Simulation summary

## gas-phase dissociation SiMe3(O2CH)⁻ → SiMe2(O2CH)⁻ (rearranged) + CH3
ωB97M-V//ωB97X-D3(BJ) results
remark: not checked against measurements; the ion is at best metastable
dissociation energy at 0 K: 1.59 eV

## monoclinic P21/c HfO2 with 6.25% cation-site In doping and 1.56% of O sites vacant for charge compensation, epitaxially strained to the (111) plane of the polar phase at 0% biaxial strain, in its own lowest-energy orientation, single Hf30In2O63 SQS
HSE06 on r2SCAN+rVV10 geometries results
remark: not checked against measurements; the monoclinic phase is strongly distorted
theoretical band gap (counting any defect levels): 5.10 eV

## [Mn(OH)3(H2O)3] species in an aqueous medium, quintet complex with an octahedral structure
B3LYP-D4/C-PCM with no outer waters results
O-H bond length of the most positive H: 0.972 Å
zero-point energy: 289.7 kJ/mol
coordination number of Mn: 6

## Sb:Hf0.5Zr0.5O2 in the non-polar Pbcn phase, with Sb on 6.25% of cation sites and compensating V_O on 1.56% of O sites, stress-free, Hf15Zr15Sb2O63 SQS supercell, one configuration
HSE06 on r2SCAN+rVV10 geometries results
remark: not checked against measurements
theoretical band gap (counting any defect levels): 3.13 eV

## gaseous BMe3(PH3)⁺, doublet, cation of: trimethyl(phosphine)boron
ωB97X-D3(BJ) results
largest C-B-P angle: 113 degrees

## clean silicon (001) 2×1 surface with one gallium atom in the nearest like top-layer site not bonded to the site, reaction PH3(g) → PH2* + H* (dissociative adsorption) at the two atoms of one dimer (bare Si and bare Si), surface supercell of 2.36 nm²
r2SCAN+rVV10 results
remark: not checked against measurements
reaction energy (from the separated reactants to the product): -2.37 eV

## zinc-blende InP [F-43m], Si on In's site, charge +1, atom: In with 4 P at 2.55 to 2.63 Å, 4.1 Å from the defect
HSE06 ΔSCF on r2SCAN geometries results
remark: such values missed their lab check, which had only other elements; one k-point can split like atoms by about 0.3 eV
core-level In 3d binding-energy shift (relative to the perfect crystal): 0.31 eV

## isolated slab with 6 metal-atom layers built from bulk ferroelectric Pca21 HfO2 in the (010) orientation, polar c axis, 2×1 supercell, clean surfaces
one-shot HSE06 on r2SCAN+rVV10 orbitals and geometries results
remark: this method missed its lab check; the k-mesh can miss a band edge
ionisation energy (from the bulk band edge, face with the higher vacuum level): 9.34 eV
ionisation energy (from the bulk band edge, face with the lower vacuum level): 9.31 eV

## half-monolayer (2×1) phase of O in triply coordinated sites on Mo(110), O atom (bonded to C, and to 2 Mo of the surface) of intact adsorbed HCOOH, adsorption density 0.89 nm⁻²
PBEsol ΔSCF on r2SCAN+rVV10 geometries results
remark: not checked against measurements; at best metastable, as a reacted form is lower
core-level O 1s binding-energy shift (relative to O bonded to C in gaseous HCOOH, after adding the adsorbate-free surface's work function): -0.88 eV

## isolated slab with 5 metal-atom layers built from bulk ferroelectric Pca21 ZrO2 in the (111) orientation, polar axis [001], F-substituted surfaces, 4 O per 46 Å² on each face exchanged for 2 F apiece
LDA on r2SCAN+rVV10 geometries results
remark: not checked against measurements
energy of the crystal that it was cut from relative to the bulk monoclinic (P21/c) phase: 40.1 meV per cation
vacuum level at the polarization's positive face minus that at its negative face: -0.63 eV

## AlH(N(CH3)2)2 surface species on (110)-oriented, Al/Rh-terminated RhAl
rev-vdW-DF2 results
zero-point energy change on adsorption: 0.05 eV
net Bader charge on the adsorbate: 0.10 e
work function change on adsorption (one adsorbate per 1.01 nm²): -1.25 eV
highest harmonic wavenumber of the adsorbate: 3004 cm-1

## interstitial H near the Si0.5Ge0.5/Si(001) interface, with the Si0.5Ge0.5 pseudomorphic, 8.1 Å from interface 1 on the Si0.5Ge0.5 side, q = +1: bonded to 1 Ge and 1 Si, q = -1: bonded to 1 Si
HSE06 results
remark: one site in one model; one charge is only metastable; this method missed its lab check
vertical level above valence band of Si0.5Ge0.5 (charge 0 to -1): 0.09 eV
relaxation energy after the vertical transition (charge 0 to -1): 0.14 eV
mass-weighted displacement ΔQ between the charge states (0/-1): 2.1 amu^½ Å

## 180° DW on (10-10) in wurtzite-type AlN, zigzag inversion domain boundary of IDB* type, (0001) biaxial strain of +1%
PBEsol results
remark: not checked against measurements
wall energy: 239.3 mJ/m²
barrier for the whole wall to move one step: 438.9 mJ/m²
change in polarization across the wall: 257.5 μC/cm²

## SrPt2As2 [#14], r2SCAN-relaxed structure, b < c < a
r2SCAN+SOC + Boltzmann transport with a constant mean free path results
remark: the same calculation in r2SCAN missed its lab check; a component's sign depends on the scattering that is assumed; so anisotropic that a polycrystal's value can lie far from the mean
ordinary weak-field Hall coefficient at 295 K (negative if electron-like) (averaged over directions): 0.817 ×10⁻¹⁰ m³/C

## amorphous In-Ga-Zn oxide (In:Ga:Zn = 2:1:2), O atom (bonded to 3 In and 1 Zn; 2.96 Å from the defect) at an O vacancy holding one H (charge +1; as H on metal; the missing O was bonded to 2 In and 2 Zn; nearest metals In at 2.1 Å, In at 2.3 Å, Zn at 2.5 Å, Zn at 3.1 Å and In at 3.7 Å)
r2SCAN results
remark: not checked against measurements; a learned potential made the glass; without the cell's charged background, about 0.2 eV higher per unit of positive charge; with the core hole its sign may differ
initial-state O 1s binding-energy shift (relative to its element's mean in the defect-free film): -0.41 eV
initial-state O 1s binding-energy shift (relative to the same atom without the defect): 0.00 eV

## substitutional Sb on the Ga site in freestanding GaS monolayer
HSE06 results
remark: such values missed their lab check
transition level above valence band (0/-1): 2.62 eV
transition level below conduction band (0/-1): 0.61 eV
transition level relative to the vacuum level (0/-1): -4.15 eV
transition level above valence band (-1/-2): 3.37 eV
transition level below conduction band (-1/-2): -0.13 eV
transition level relative to the vacuum level (-1/-2): -3.40 eV

## diamond-cubic Ge [Fd-3m], Rh on Ge's site, at the measured lattice, charge -1, atom: Ge with 1 Rh at 2.36 Å and 3 Ge at 2.40 to 2.47 Å, 2.4 Å from the defect
PBEsol ΔSCF on r2SCAN geometries results
remark: such values missed their lab check; one k-point can split like atoms by about 0.3 eV
core-level Ge 2p binding-energy shift (relative to the perfect crystal): -0.78 eV

## bare tungsten(110), tetrakis(dimethylamido)molybdenum adsorbed on a full inhibitor layer of bis(dimethylamino)dimethylsilane (bound by SiMe2(NMe2)2 → SiC4H12N* + C2H6N*; 1.3 per nm²), supercell area of 1.48 nm²
rev-vdW-DF2//r2SCAN+rVV10 results
remark: not checked against measurements
molecular adsorption energy (negative if bound): -0.57 eV

## a-Si3N4 surface bearing 4.3 NH2 groups and 4.3 NH groups per nm², MoCl5 adsorbed on a full inhibitor layer of pivalic acid (bound by tBuCOOH + NH2* → C5H9O2* + NH3; 3.4 per nm²), less one molecule per cell,, supercell area of 1.16 nm²
r2SCAN+rVV10 results
remark: not checked against measurements; one patch of a glass that a learned potential made; the slab has a lower form
molecular adsorption energy (negative if bound): -1.14 eV

## Lu-doped polar orthorhombic ZrO2 (Pca2₁) with Lu on 6.25% of cation sites and charge-compensating vacancies on 1.56% of O sites, single-domain (001) epitaxial film at 0% in-plane biaxial strain, single Zr30Lu2O63 SQS, 1 ∥ long axis, 3 ∥ polarization defined relative to the fluorite phase
LDA results
remark: not checked against measurements
elastic constant C11: 385 GPa
elastic constant C22: 384 GPa
elastic constant C33: 375 GPa
elastic constant C23: 134 GPa
elastic constant C13: 131 GPa
elastic constant C12: 164 GPa

## non-crystalline In–Ga–Zn oxide with [In]:[Ga]:[Zn] = 3:2:1, O atom (bonded to 4 In; 2.66 Å from the defect) at an O vacancy holding one H (charge +1; as H on metal; the missing O was bonded to 2 In and 2 Ga; nearest metals Ga at 2.1 Å, In at 2.2 Å, In at 2.2 Å, Ga at 2.4 Å and In at 3.5 Å)
r2SCAN results
remark: such values missed their lab check; a learned potential made the glass
quadrupole coupling C_Q of ¹⁷O: -1.85 MHz
field-gradient asymmetry η: 0.47

## amorphous InGaZnO4, Zn atom (bonded to 3 O; to 4 O without the defect; 2.67 Å from the defect) at an O vacancy holding two H (charge +2; as one H on metal and a hydroxyl; the missing O was bonded to 2 In and 1 Zn; nearest metals In at 2.0 Å, In at 2.3 Å, Zn at 2.7 Å, Ga at 3.4 Å and Ga at 3.6 Å)
HSE06 on r2SCAN geometries results
remark: such values missed their lab check; a learned potential made the glass; the structure isn't a minimum in HSE06
quadrupole coupling C_Q of ⁶⁷Zn: 51.9 MHz

## Ru2Al3 [#139], O_{i} diffusion, fastest direction, in the (001) plane, at 1 bar O2, assuming a dilute solution and no compound formation
r2SCAN+rVV10 + harmonic transition-state theory on rescaled r2SCAN geometries and vibrations results
remark: not checked against measurements; beyond the dilute limit, so only a formal value
log10 of the permeability in atoms/(m s) (100 °C): 30.2
log10 of the permeability in atoms/(m s) (400 °C): 24.7
log10 of the permeability in atoms/(m s) (800 °C): 22.2

## O vacancy with added F near the amorphous SiO2/amorphous InGaZnO4 interface (model 2), 2.3 Å into the a-InGaZnO4 from interface 1
HISS results
remark: one site in one model; the defect moves or rebonds away from this site; an unsure charge correction; a lower structure may be missing; not checked against measurements
passivation reaction energy (negative if exothermic) exchanging atoms with F2 molecules (Fermi level at mid-gap of amorphous InGaZnO4): -1.86 eV
passivation reaction energy (negative if exothermic) from HF, releasing 1/2 H2 (Fermi level at mid-gap of amorphous InGaZnO4): 1.18 eV